Simulation summary

1. tetragonal LaNRh<sub>2</sub>Si<sub>2</sub> [No. 139], (1 0 0)-oriented surface, 6.0 Å slab: r²SCAN+SOC work function Φ 3.88 eV
2. HfZr2Ti2N5 [I4mm], (110) surface, 4.4 Å film: N12 work function Φ 2.16 eV
3. tetragonal Ba<sub>2</sub>CaCu<sub>2</sub>O<sub>6</sub>Zn [No. 123], (1 0 1)-oriented surface, 11.0 Å slab: r2SCAN (remark: doubtful) work function Φ 3.29 eV
4. hexagonal PoTi [No. 194], (10-10)-oriented surface, 12.9 Å slab: PBEsol work function Φ 3.94 eV
5. monoclinic intermetallic Ba<sub>2</sub>Sr<sub>8</sub>Mg [No. 12], (1 0 0)-oriented surface, 8.3 Å slab: PBEsol work function Φ 2.48 eV
6. cubic intermetallic V<sub>2</sub>WFe [No. 225], (1 1 0)-oriented surface, 8.3 Å slab: SG4 work function Φ 4.69 eV
7. tetragonal GeSY [No. 139], (1 0 0)-oriented surface, 7.5 Å slab: PBEsol work function Φ 4.72 eV
8. hexagonal intermetallic YCuPb [No. 186], (10-10)-oriented surface, 11.8 Å slab: r²SCAN+rVV10 work function Φ 4.46 eV
9. Ta2WMoC4 [P3m1], (11-20) surface, 5.9 Å film: r²SCAN+SOC work function Φ 4.28 eV
10. Au4Ag3Al [P4/mmm], (110) surface, 6.3 Å film: r2SCAN work function Φ 4.62 eV
11. tetragonal intermetallic Y<sub>4</sub>AgZn [No. 123], (1 1 0)-oriented surface, 10.0 Å slab: r2SCAN work function Φ 3.05 eV
12. monoclinic intermetallic CaAuGa [No. 12], (0 0 1)-oriented surface, 10.7 Å slab: HSEsol work function Φ 3.02 eV
13. orthorhombic BaVN<sub>3</sub> (barium vanadium nitride) [No. 63], (1 0 0)-oriented surface, 4.2 Å slab: PBEsol (remark: doubtful: the cells may differ in a second way, such as a distortion that only some of them made, so their differences needn't come from the stated change) work function Φ 2.86 eV
14. orthorhombic Y<sub>4</sub>AlSe<sub>2</sub> (yttrium aluminum selenide) [No. 63], (0 1 0)-oriented surface, 13.2 Å slab: HSE06 work function Φ 2.94 eV
15. orthorhombic intermetallic FePt<sub>3</sub>Cu<sub>2</sub> [No. 65], (0 1 0)-oriented surface, 11.7 Å slab: HSE06 work function Φ 4.99 eV
16. orthorhombic intermetallic Mg<sub>8</sub>Pd<sub>2</sub>Sn<sub>3</sub> [No. 65], (1 0 0)-oriented surface, 8.7 Å slab: HSE06 work function Φ 3.98 eV
17. intermetallic LaIrAl<sub>3</sub>, (100)-oriented film, thickness ≈ 9 Å, Ge substituted for the outermost Al: HISS+SOC work function Φ 4.09 eV
18. tetragonal B<sub>2</sub>C<sub>2</sub>Y [No. 140], (1 0 1)-oriented surface, 6.4 Å slab: WC work function Φ 3.05 eV
19. monoclinic Ti<sub>6</sub>Ni<sub>2</sub>N (titanium nickel nitride) [No. 12], (1 0 0)-oriented surface, 20.1 Å slab: LDA work function Φ 4.56 eV
20. C<sub>3</sub>Si<sub>2</sub>W, (010)-oriented film, approximately 14 Å thick, indexed in the unit cell of the ordered structure: PBEsol work function Φ 5.28 eV
21. monoclinic intermetallic Pd<sub>5</sub>Au [No. 12], (1 0 0)-oriented surface, 4.5 Å slab: HSE06 work function Φ 5.27 eV
22. PtPd3 [P-6m2], (11-20) surface, 5.5 Å film: PBEsol work function Φ 5.26 eV
23. Sc3BiTe2, (001) film, about 12 Å thick (on the ordered crystal's own axes), with S for the outermost Te: mBEEF work function Φ 3.07 eV
24. La<sub>2</sub>Pd<sub>2</sub>RhSn<sub>3</sub>Y, (010)-oriented film, approximately 13 Å in thickness, {10-10}-oriented with respect to the parent hexagonal axes: HSE06 work function Φ 2.65 eV
25. orthorhombic intermetallic La<sub>3</sub>Co [No. 62], (0 0 1)-oriented surface, 13.0 Å slab: PBEsol work function Φ 2.60 eV
26. FeCo2Al8 [Immm], (001) surface, 10.6 Å film: PBEsol (remark: not the ground state) work function Φ 4.57 eV
27. orthorhombic intermetallic PdAg<sub>2</sub> [No. 62], (0 0 1)-oriented surface, 13.6 Å slab: optB88-vdW work function Φ 4.84 eV
28. tetragonal intermetallic Sc<sub>3</sub>Pd<sub>2</sub> [No. 123], (1 1 0)-oriented surface, 9.2 Å slab: PBEsol work function Φ 3.46 eV
29. Sc<sub>2</sub>NiAl<sub>4</sub>Si<sub>2</sub> (scandium nickel aluminum silicide), (001)-oriented film, ≈9-Å-thick layer with the outermost Sc substituted by Mg, indices in the ordered crystal's lattice basis: HSE06 (remark: doubtful) work function Φ 3.16 eV
30. W2RuIr4Cu [P3m1], (11-20) surface, 4.1 Å film: r²SCAN+SOC work function Φ 4.73 eV
31. trigonal intermetallic RuRhCoAl [No. 156], (11-20)-oriented surface, 8.2 Å slab: HSE06 work function Φ 4.20 eV
32. Pt5Al [P4/mmm], (101) surface, 10.8 Å film: HSE06 work function Φ 5.29 eV